When P4/nmm TaMoN(001) on P63/mmc BN(0001) is calculated with r²SCAN+rVV10 with HSE06 band edges (remark: this method failed a lab check: a barrier's change between two metals on one substrate), the barrier height ΦBn is 1.07 eV and the barrier height ΦBp is 4.45 eV.
When cubic ZnS(110) on CaMg2As2(0001) is calculated with r²SCAN+rVV10, the work per unit area to separate the interface into two free surfaces is 0.783 J/m2, the shortest film–substrate distance is 2.41 Å and the interface dipole barrier is 1.46 eV.
When YNbO4(010) on LaNbO4(22-1) is calculated with r²SCAN+rVV10, the work per unit area to separate the interface into two free surfaces is 1.27 J/m2, the shortest film–substrate distance is 2.28 Å and the interface dipole barrier is 0.210 eV.
When Hf2 N3 Ta4 (001) (space group P42/mnm, no. 136) is calculated with r²SCAN, the work function φ is 2.96 eV.
We ran r²SCAN on ScNbGaC (space group P-6m2) and found that its mean atomic volume is 15.4 Å^3/atom.
When KI(100) on BaI2(100) is calculated with r²SCAN+rVV10, the work per unit area to separate the interface into two free surfaces is 0.197 J/m2, the shortest film–substrate distance is 3.39 Å and the interface dipole barrier is -0.691 eV.
We ran r²SCAN+rVV10 with HSE06 band edges on K2Te(110) covered by Cr3C2(001) (remark: this method failed a lab check: a barrier's change between two metals on one substrate) and found that its barrier height ΦBn is 0.135 eV and its barrier height ΦBp is 2.65 eV.
When the RbI(100)/Cs2O(0001) heterointerface is calculated with r²SCAN+rVV10 with HSE06 band edges, the VBO (RbI relative to Cs2O) is -3.52 eV and the CBO (RbI relative to Cs2O) is -1.18 eV.
When MgBr2(0001) on ZrSe2(0001) is calculated with r²SCAN+rVV10, the work per unit area to separate the interface into two free surfaces is 0.247 J/m2, the shortest film–substrate distance is 3.88 Å and the interface dipole barrier is -0.0978 eV.
When monolayer WSi2N4 on Rh(111) is calculated with r²SCAN+rVV10 with HSE06 band edges (remark: this method failed a lab check: a barrier's change between two contacts, against spectra), the barrier height ΦBn is 1.37 eV and the barrier height ΦBp is 1.32 eV.
When Pm-3m SrTiO3(100) on P4/nmm LaSF(001) is calculated with r²SCAN+rVV10 with HSE06 band edges, the VBO (SrTiO3 relative to LaSF) is -0.133 eV and the CBO (SrTiO3 relative to LaSF) is 0.849 eV.
We ran r²SCAN with HSE06 band edges on the Zn–InGaAs2(001) interface (remark: this method failed a lab check: a barrier's change between two contacts on one III–V crystal; this method failed a lab check: a barrier's change between two nitrides or other such compounds on Si or Ge) and found that its barrier height ΦBn is 0.00785 eV and its barrier height ΦBp is 0.511 eV.
When R-3m RbNdO2(10-14) on Amm2 BaTiO3(010) is calculated with r²SCAN+rVV10, the work per unit area to separate the interface into two free surfaces is 0.621 J/m2, the shortest film–substrate distance is 2.42 Å and the interface dipole barrier is -1.25 eV.
We ran r²SCAN+rVV10 on Pbam Ru5Si3(110) on P-3m1 CaI2(0001) and found that its shortest film–substrate distance is 2.70 Å and its interface dipole barrier is 0.586 eV.
We ran r²SCAN on Mn3Fe2CoNi3 (space group Cmmm) and found that its mean atomic volume is 12.1 Å^3/atom.
We ran r²SCAN+rVV10 with HSE06 band edges on CaZn2As2(10-11) covered by Ni3Sn4(100) (remark: this method failed a lab check: a barrier's change between two metals on one substrate) and found that its barrier height ΦBn is 1.04 eV and its barrier height ΦBp is 0.176 eV.
When Ta3MoNi2B4 (space group Amm2) is calculated with r²SCAN, the net magnetic moment μ is 0.00 Bohr magnetons per atom.
When the CaO(100)/HoN(100) heterointerface, fit 2 is calculated with r²SCAN+rVV10 with HSE06 band edges (remark: 4f levels left out), the VBO (CaO relative to HoN) is -2.28 eV and the CBO (CaO relative to HoN) is 2.20 eV.
We ran r²SCAN+rVV10 on InGaSb2(001) [zincblende (100)] on tetragonal BaTiO3(100) and found that its work per unit area to separate the interface into two free surfaces is 0.710 J/m2, its shortest film–substrate distance is 2.24 Å and its interface dipole barrier is 0.278 eV.
We ran r²SCAN+rVV10 with HSE06 band edges on the PtO2(110)/Zn3Mo2O9(10-2) heterointerface and found that its VBO (PtO2 relative to Zn3Mo2O9) is 0.382 eV and its CBO (PtO2 relative to Zn3Mo2O9) is -1.91 eV.
We ran r²SCAN with HSE06 band edges on Sn on SiGe(001) and found that its barrier height ΦBn is 0.798 eV and its barrier height ΦBp is 0.236 eV.
When the monoclinic HfO2(11-1)/Sr3SiO5(101) heterointerface is calculated with r²SCAN+rVV10 with HSE06 band edges, the VBO (HfO2 relative to Sr3SiO5) is -0.231 eV and the CBO (HfO2 relative to Sr3SiO5) is -0.177 eV.
We ran HSE06 with r²SCAN's spin-orbit shift on monolayer phosphorene stacked on monolayer In2Se3-tet and found that its computed band gap of In2Se3-tet is 1.50 eV and its computed band gap of phosphorene is 1.55 eV.
We ran r²SCAN+rVV10 with HSE06 band edges on AlGaN2(100) [wurtzite (11-20)] covered by PtCoO2(0001) (remark: this method failed a lab check: a barrier's change between two metals on one substrate) and found that its barrier height ΦBn is 2.99 eV and its barrier height ΦBp is 1.39 eV.
We ran r²SCAN+rVV10 with HSE06 band edges on P63/m Nb3Te4(11-20) on P21/m V2O5(001) (remark: this method failed a lab check: a barrier's change between two metals on one substrate) and found that its barrier height ΦBn is 0.317 eV and its barrier height ΦBp is 2.52 eV.
We ran r²SCAN+rVV10 on LaMg3(110) on MgF2(110) (remark: this method failed a lab check: work of separation) and found that its work per unit area to separate the interface into two free surfaces is 0.703 J/m2.
When Fm-3m PbS(100) on Fm-3m RbH(100) is calculated with r²SCAN+rVV10, the work per unit area to separate the interface into two free surfaces is 0.495 J/m2, the shortest film–substrate distance is 2.86 Å and the interface dipole barrier is 2.18 eV.
We ran r²SCAN on Ga6 Ge1 P8 Zn1 (103) (space group P-42m, no. 111) and found that its surface energy is 1.11 J/m2.
When orthorhombic BiVO4(010) covered by In(001) is calculated with r²SCAN+rVV10 with HSE06 band edges (remark: this method failed a lab check: a barrier's change between two metals on one substrate), the barrier height ΦBn is 0.315 eV and the barrier height ΦBp is 3.23 eV.
When the NaBr(100)/CuCrO2(1-102) heterointerface is calculated with r²SCAN+rVV10 with HSE06 band edges, the VBO (NaBr relative to CuCrO2) is -1.62 eV and the CBO (NaBr relative to CuCrO2) is 0.461 eV.
When Pm-3m RuAl(100) on Fm-3m NaCl(100) is calculated with r²SCAN+rVV10 with HSE06 band edges (remark: this method failed a lab check: a barrier's change between two metals on one substrate), the barrier height ΦBn is 1.71 eV and the barrier height ΦBp is 4.97 eV.
When the wolframite-type MgWO4(010)/Ir(111) interface is calculated with r²SCAN+rVV10 (remark: this method failed a lab check: a work of adhesion's change between two substrates), the reversible work per unit area to separate the interface into two free surfaces is 0.870 J/m2, the work of adhesion Wad (at most 2γ_metal) is 0.871 J/m2 and the wetting angle θ is 134 °.